Calculated properties

ωB97M-V//ωB97X-D3(BJ) gives SnCl₂(OH)⁺ → OH⁺ + SnCl₂ (gas phase) (remark: not checked against measurements) a reaction energy for dissociation at 0 K of 6.33 eV. DFT-HSE06 gives oxygen vacancy in amorphous InGaZnO₄ (mean over 6 sites with 2 Ga + 1 Zn around the O site) (remark: a learned potential made the glass; probably too shallow; leaves out levels buried in the valence band; some of its traps are shallow in r2SCAN, and may ionise in a larger cell) an EKS − E_CBM for the filled defect level, q = 0 of -1.31 eV. HSE06 on r2SCAN+rVV10 geometries gives an unsupported 2-cation-layer (111) slab cleaved from ferroelectric o-ZrO₂ (Pca21) (polar axis c, with 1 × (OH⁻ added on the positive face and H⁺ added on the negative face) per 46 Å² cell) (remark: not checked against measurements; sensitive to the arrangement of H; the k-mesh can miss a band edge) an electron affinity of the P+ face measured from the bulk EC of 2.11 eV and a bulk-based EA of the negatively polarized surface of 1.77 eV. transition-state theory on r2SCAN+rVV10 predicts that the etch step (*Ge)2(*SiCl)GeCl + HCl(g) → (*Ge)2GeCl2 + *SiHCl (HCl breaking the Ge-Si dimer bond) on Si0.5Ge0.5(100)-(2×1), with one Cl on each dimer atom (at the Ge that starts bonded to Cl at 2.16, Ge at 2.44, Ge at 2.45 and Si at 2.47 Å, whose 2.47 Å bond breaks, 1.22 nm² cell) (remark: this method missed its lab check on barriers; one random arrangement of the alloy) has a log10 reaction rate (s⁻¹ per free site, from gas, 1 Torr, 25 °C) of -21.5, a log10 reaction rate (s⁻¹ per free site, from gas, 1 Torr, 250 °C) of -11.1, a log10 reaction rate (s⁻¹ per free site, from gas, 1 Torr, 600 °C) of -5.4, a log10 of the rate constant in s⁻¹ for passage from the adsorbed state through the TS at 25 °C of -15.0 and a log10 of the rate constant in s⁻¹ for passage from the adsorbed state through the TS at 250 °C of -3.7. binary-encounter-Bethe (BEB) theory on Hartree-Fock orbitals with an ωB97M-V threshold predicts that gaseous ScOCl (name: chlorooxoscandium) (remark: not checked against measurements; Hartree-Fock's electronic state may differ from DFT's) has a 12 eV total electron ionisation (EI) cross-section of 0.239 Å², a 15 eV total electron ionisation (EI) cross-section of 1.61 Å², a 20 eV total electron ionisation (EI) cross-section of 3.67 Å², a 30 eV total electron ionisation (EI) cross-section of 6.11 Å², a 50 eV total electron ionisation (EI) cross-section of 8.06 Å² and a 70 eV total electron ionisation (EI) cross-section of 8.54 Å². rev-vdW-DF2 with spin-orbit coupling predicts that the InSe/Al₂Te₃ heterobilayer with polar α-In₂Se₃-type Al₂Te₃ (1×1 on 1×1 cells, the polar layer strained to fit, as the polar layer's dipole switches from away from InSe to toward it) (remark: not checked against measurements; rough, as the gap is nearly or fully closed) has a change in the mean on-site electrostatic potential of InSe referenced to that of the polar layer of 1.005 V. RPBE predicts that Mg_Pt in Pt (No. 225) (remark: the same calculation in PBEsol missed its lab check) has a defect relaxation volume of -0.2 Å^3, a strain derivative of the formation energy under tensile biaxial strain in the (111) plane of 2 meV/% and a strain derivative of the defect formation energy under uniaxial tension along [100] of 0 meV/%. r2SCAN+rVV10 predicts that a wurtzite Al₀.₈₆Sc₀.₁₄N(0001) thin-film capacitor with its top and bottom Pt(111) electrodes shorted together (8 cation planes thick, ordered alloy with zigzag chains of the rarer cation, fcc Pt strained to fit the film, abrupt single-domain model, at the interface that the polarization points toward) (remark: not checked against measurements) has a distance between the film's outermost cation plane and the first electrode plane of 2.38 Å, a corrugation of the electrode plane nearest the film of 0.16 Å, a Bader charge per unit area of the electrode half nearer the interface of -6.16 e/nm², an average net Bader charge of the outermost N in the film of -2.28 e and a maximum height of the film's N atoms above its outermost cation plane of -0.48 Å. DFT-PBEsol predicts that wurtzite Al₀.₆₇Sc₀.₃₃N with Be on 4.17% of the cation sites and O on 4.17% of the anion sites (stress-free, one quasi-random Al30Sc16Be2N46O2 cell, uniform polarization reversal through the layered hexagonal structure) (remark: the same calculation in r2SCAN+rVV10 missed its lab check; real films switch at far lower fields) has a homogeneous-switching coercive field from the path's steepest slope, forward of 8.6 MV/cm and a backward-switching intrinsic Ec, from the steepest gradient of the energy–polarization path of 9.3 MV/cm. ωB97M-V//ωB97X-D3(BJ) predicts that gaseous GeOCl2 (name: dichlorooxogermanium) has an O(2p) character of the hole left by vertical ionisation of 88 %, a Cl(3p) character of the hole left by vertical ionisation of 8 % and a r_rms of the orbital vacated on vertical ionisation of 1.2 Å. DFT-HSE06 predicts that a nearest-neighbor C_O–N_O pair in alpha-Al₂O₃ (charge +2, spin 1/2, about C1 symmetry, nucleus: O with 1 C at 1.49 Å and 3 Al at 1.87 to 2.09 Å, 1.49 Å from the atom with the most spin) has an isotropic ¹⁷O hyperfine constant A_iso of -7.08 MHz, a ¹⁷O dipolar hyperfine coupling T (A∥ = a_iso + 2T) of -9.91 MHz, an oxygen-17 quadrupole coupling constant (QCC) of -7.60 MHz, an EFG asymmetry parameter η of 0.41, a net spin within the atom's Voronoi cell of 0.051 electrons and a site-projected net spin of s character (PAW sphere) of 0.001 electrons. LDA on PBEsol geometries gives randomly distributed N vacancies in Mo₂N (No. 141) (12.0 per 100 lattice sites, or 36% of the N sites) (remark: the perfect host distorts too; even the perfect host changes shape in PBEsol, so it may not keep this structure; a cell changed shape, which a film might not allow) a density of states at the Fermi level of 0.67 states/(eV atom). rev-vdW-DF2 gives an ordered monolayer of the phosphonic acid C4H11O3P (R-PO(OH)2 → RPO3H* + ½ H2, R = butyl) on adsorbate-free Co(0001) surface (4.76 molecules per nm², 1 per cell) (remark: not checked against measurements) a grafting energy per molecule from the vapour onto the ungrafted surface (favourable when negative) of -2.00 eV, a reaction energy per unit area relative to the uncoated surface and gas-phase molecules (negative = favorable) of -9.5 eV/nm² and a work function of the surface without the monolayer of 5.23 eV. DFT-r2SCAN gives the tetragonal P42/nmc phase of ZrO₂ with 12.5% of its cations replaced by Si atoms clustered on adjacent sites (stress-free, Zr28Si4O64 cell) (remark: the same calculation in r2SCAN+rVV10 missed its lab check; the tetragonal cell is distorted, and is tetragonal only on average) a mean strain-clamped static permittivity, electronic plus ionic of 34.1, a lowest principal static κ at fixed strain of 20.6, a median principal value of the static relative permittivity tensor, constant strain of 37.4 and a maximum principal value of the clamped static dielectric tensor (constant strain) of 44.2. DFT-PBEsol gives layered hexagonal (held flat) Al0.75Sc0.25N with La on 4.17% of the cation sites (stress-free, one quasi-random Al34Sc12La2N48 cell) (remark: not checked against measurements) an energy above the wurtzite phase of 129.7 meV per formula unit. rev-vdW-DF2 gives the reaction Rh(Me-amd)* + H* → Rh* + HMe-amd* on Al/Rh-terminated RhAl(110) (HMe-amd: N,N'-dimethylacetamidine, Me-amd: N,N'-dimethylacetamidinate) (remark: this method missed its lab check; the saddle is only one stage's, and another may be higher; a lower path, on which other bonds change too, may exist; DFT didn't follow the whole path) an activation energy relative to the separately adsorbed reactants of 1.32 eV. r2SCAN+rVV10 predicts that the reaction C(CH3)3* → H* + CH2C(CH3)2(g) (β-hydride elimination; the group's β H atom goes to a surface Ge atom that is two bonds from its site) at the two atoms of one dimer (Ge-C(CH3)3 and Ge-H) on otherwise clean Ge(001)-2×1 (2.56 nm² cell) has a zero-point vibrational energy correction to the barrier height of -0.18 eV and a ZPE correction to the reaction energy, with separated products as the final state of -0.11 eV. DFT-PBEsol gives the surface step with line direction [1-11] on the (110) plane of Nb (No. 229) (unreconstructed, one layer high, from the vicinal (6 5 -1) surface with terraces 14.8 Å wide, for the Nb atom with 12 neighbours within 3.41 Å) an outward displacement from the bulk position normal to the vicinal surface of 0.05 Å, an average relative bond-length change Δd/d_bulk of 0.1 % and an occupied d-band center relative to the Fermi level of -1.56 eV. CCSD(T)//ωB97X-D3(BJ) predicts that the gas-phase dissociative electron attachment e⁻ + MeNO2 → NO2⁻ + CH3 (parent molecule: nitromethane) (remark: not checked against measurements) has an Eth (thermochemical, 0 K) of 0.28 eV. r2SCAN+rVV10 predicts that rutile TiO2 with 2 Al for Ti and 1 O vacancy in 16 formula units (lowest arrangement found, (100) film at -2% biaxial strain, space group Cm, the ideal rutile cell's axes) (remark: not checked against measurements; the rutile cell can't hold a distortion that may lower it) has a unit-cell edge length a of 4.680 Å, a length of lattice vector b of 4.477 Å, a unit-cell edge length c of 2.882 Å, a cell volume per formula unit of 30.19 Å^3 and a max. cell-angle deviation from 90° of 1.1 degrees. PBEsol on r2SCAN geometries gives W-site Zr in amorphous WN (mean over sites) (remark: not checked against measurements; a learned potential made the glass) a substitutional defect formation energy (bulk Zr and bulk W reservoirs) of -2.47 eV. HSE06 on r2SCAN geometries predicts that the extrinsic stacking fault (ESF) on (0001) in CdS (No. 186) has a change in electron potential energy across the fault in the direction of the cation face of -0.123 eV. r2SCAN on HSE06 geometries gives a nearest-neighbor Al_Si–Au_Si pair in diamond cubic Si (charge +1, spin 1/2, about Cs symmetry, nucleus: Au with 3 Si at 2.42 to 2.45 Å and 1 Al at 2.56 Å, part of the defect, 2.42 Å from the atom with the most spin) (remark: transition-metal guests' couplings missed their lab check) an A_iso(¹⁹⁷Au) of -41.1 MHz and a gold-197 anisotropic hf parameter b (A∥ = a + 2b) of 14.2 MHz. transition-state theory on rev-vdW-DF2//r2SCAN+rVV10 predicts that the reaction O-H* + Hf(MeCp)2Me(OMe) → O-Hf(MeCp)2Me* + MeOH (Hf(MeCp)2Me(OMe) = methoxo(methyl)bis(methylcyclopentadienyl)hafnium) at a full inhibitor layer of trimethoxy(propyl)silane (bound by Si(nPr)(OMe)3 + H* → SiC5H13O2* + CH4O; 2.8 per nm²), less one molecule per cell, on amorphous SiO2 with 4.1 OH per nm² (1.45 nm² cell, gas at 10 Pa) (remark: not checked against measurements; a spectator ligand has slipped on or left its metal; one patch of a glass that a learned potential made; the slab has a lower form; with estimated vibrations) has a log10(net TOF / s⁻¹) at 150 °C, without competing reactions of -7.5, a log10(net TOF / s⁻¹) at 250 °C, without competing reactions of -7.0 and a log10(net TOF / s⁻¹) at 350 °C, without competing reactions of -6.6.